* Ru2Os6B10H in P-3m1: r2SCAN meta-GGA cohesive energy of the solid 6.87 eV atom⁻¹, DOS(E_F) 0.254 per eV per atom